First-principles data

| Formula | Symmetry | Case | Method | Remark | Conduction band minimum below the vacuum level [eV] | measured |
|---|---|---|---|---|---|---|
| CdI2-type HfSe2 | - | 2D slab, 3 layers | LDA | - | 5.35 | - |
| CdI2 | R3m | 2D slab, 1 layer | PBE+D3(BJ) | - | 3.85 | - |
| Pt2S3Te | - | 2D slab | LDA | doubtful | 5.06 | - |
| zinc-blende ZnTe | - | (110)-oriented surface, 10.7 Å film | HSE06@PBE | - | 3.07 | ZnTe (F-43m): electron affinity = 3.5 eV (approximate value) |
| AgCu3O2 | Cmce | (110)-oriented surface, 4.4 Å film | PBEsol | doubtful: the cells may differ in a second way, such as a distortion that only some of them made, so their differences needn't come from the stated change | 4.48 | - |
| SnGe | Pmm2 | (100)-oriented surface, 11.0 Å film, hydrogen-capped | PBEsol | - | 4.02 | - |
| Ga2AlPAs2 | I-4m2 | (100) surface, 4.0 Å film | PBE+D3 | - | 3.72 | - |
| Cd2Hg2SeTe3 | P3m1 | (11-20)-oriented surface, 9.1 Å film | AM05 | - | 3.96 | - |
| ScAlN2 | C2/m | (010)-oriented surface, 4.5 Å film | PBE | - | 3.39 | - |
| Ga3PAs2 | I-4m2 | (100)-oriented surface, 4.0 Å film | r2SCAN+D3(BJ) | - | 3.64 | - |
| GaAlB2N4 | P3m1 | (11-20)-oriented surface, 5.8 Å film | LDA | - | 3.26 | - |
| Al2InGa2P3As2 | Cm | (010) surface, 4.0 Å film | PBE | - | 3.67 | - |